Fe$_2$Ti$_8$O$_{19}$ (space group C2/m) was studied in r²SCAN+U, where its mass per unit volume equals 4.37 g cm⁻³ and its decomposition energy ΔE$_d$ (compound minus competing phases) equals 20 meV/atom.
Within r²SCAN+U, NiPd2O3 (space group C2/c) is found to have a mass per unit volume of 7.39 g cm⁻³ and a decomposition energy ΔE$_d$ (compound minus competing phases) of 47 meV/atom.
Within r²SCAN+rVV10, NbO(SeO$_3$)F (space group P1) is found to have a mass per unit volume of 4.34 g cm⁻³, a decomposition energy ΔE$_d$ (compound minus competing phases) of -7 meV/atom and an E$_{coh}$ of 5.21 eV per atom.
Within r2SCAN, alpha-mercuric chromate is found to have a mass per unit volume of 6.06 g cm⁻³, a decomposition energy ΔE$_d$ (compound minus competing phases) of -24 meV/atom and an E$_{coh}$ of 3.85 eV per atom. Measurements on HgCrO4 (P21/c) find a density of 6.14 g/cm³.
MnZrO$_3$ (space group P6$_3$cm) was studied in r²SCAN+U, where its mass per unit volume equals 5.28 g cm⁻³ and its decomposition energy ΔE$_d$ (compound minus competing phases) equals 10 meV/atom.
Within r²SCAN+rVV10, AgGa$_4$P$_3$Se$_2$ (space group C2) is found to have a mass per unit volume of 4.88 g cm⁻³, a decomposition energy ΔE$_d$ (compound minus competing phases) of 46 meV/atom and an E$_{coh}$ of 3.60 eV per atom.
Ca$_3$WInAs$_5$ (space group Cm) was studied in r2SCAN, where its mass per unit volume equals 5.28 g cm⁻³, its decomposition energy ΔE$_d$ (compound minus competing phases) equals 117 meV/atom, its E$_{coh}$ equals 3.86 eV per atom and its D(E$_F$) equals 0.16 per eV per atom.
Within r2SCAN, CrRhSn$_2$ (space group P4/mmm) is found to have a mass per unit volume of 8.93 g cm⁻³, a decomposition energy ΔE$_d$ (compound minus competing phases) of 247 meV/atom, an E$_{coh}$ of 3.92 eV per atom and a D(E$_F$) of 0.66 per eV per atom.
BaNiInO$_4$ (space group Pnma) was studied in r²SCAN+U, where its mass per unit volume equals 6.24 g cm⁻³ and its decomposition energy ΔE$_d$ (compound minus competing phases) equals 43 meV/atom.
Mg$_2$VO$_3$ (space group I4/mmm) was studied in r²SCAN+U, where its mass per unit volume equals 4.25 g cm⁻³ and its decomposition energy ΔE$_d$ (compound minus competing phases) equals 14 meV/atom.
Within r²SCAN+U, Li2MgIn2VO6 (space group C2/m) is found to have a mass per unit volume of 5.48 g cm⁻³ and a decomposition energy ΔE$_d$ (compound minus competing phases) of 115 meV/atom.
Within r2SCAN, Cu$_4$WO$_5$ (space group Cm) is found to have a mass per unit volume of 6.55 g cm⁻³, a decomposition energy ΔE$_d$ (compound minus competing phases) of 33 meV/atom and an E$_{coh}$ of 4.98 eV per atom.